Calculated properties

Formula	Theory	Remark	log10 of the upper limit to the high-pressure-limit rate constant (s⁻¹) at 200 °C	log10 of the upper limit to the high-pressure-limit rate constant (s⁻¹) at 300 °C	log10 of the upper limit to the high-pressure-limit rate constant (s⁻¹) at 400 °C
gas-phase reaction SeHMe → SeH + Me	a collision-limit estimate on ωB97M(2)//PBE0-D3(BJ)	not checked against measurements	-12.8	-7.6	-3.9